{"compound": "Ag2S3(100) surface", "space_group": "Fdd2, No. 43", "system": "9.0 Å slab", "method": "LDA", "electron affinity [eV]": 4.95}
{"compound": "MnBiS2Br(100) surface", "space_group": "C2/m, No. 12", "system": "18.7 Å slab", "method": "r²SCAN", "remark": "not the ground state", "electron affinity [eV]": 3.83}
{"compound": "BaIrAlO6(11-20) surface", "space_group": "P312, No. 149", "system": "10.1 Å slab", "method": "GGA-PBEsol", "electron affinity [eV]": 5.55}
{"compound": "SrTe2(100) surface", "space_group": "I4/mcm, No. 140", "system": "10.4 Å slab", "method": "PBEsol+D3", "electron affinity [eV]": 3.80}
{"compound": "Mo3Re2S10", "space_group": "Cm", "system": "sheet, 2 layers", "method": "HSE06+D3(BJ)", "remark": "doubtful", "electron affinity [eV]": 4.29}
{"compound": "CdSn2I6", "space_group": "C2/m", "system": "sheet, 1 layer", "method": "TASK", "electron affinity [eV]": 3.10}
{"compound": "Cd3Zn2Se2Te3(100) surface", "space_group": "Imm2, No. 44", "system": "6.5 Å slab", "method": "HSE12s", "electron affinity [eV]": 3.62}
{"compound": "MnPt2Se6", "system": "P_Se (next to 1 Mn and 2 Pt) in a sheet, site fraction 1/18", "method": "HISS", "remark": "doubtful", "electron affinity [eV]": 5.31}
{"compound": "Ca2PN3(001) surface", "space_group": "Cmce, No. 64", "system": "5.6 Å slab", "method": "HISS", "electron affinity [eV]": 1.41}
{"compound": "RbNaTlBi(11-20) surface", "space_group": "R3m, No. 160", "system": "10.6 Å slab", "method": "r²SCAN", "electron affinity [eV]": 2.23}
{"compound": "Cs2CaCdI6(10-10) surface", "space_group": "P-3m1, No. 164", "system": "7.1 Å slab", "method": "GGA-PBEsol", "electron affinity [eV]": 2.81}
{"compound": "Li2NbO3(010) surface", "space_group": "C2/m, No. 12", "system": "8.8 Å slab", "method": "r²SCAN", "electron affinity [eV]": 2.78}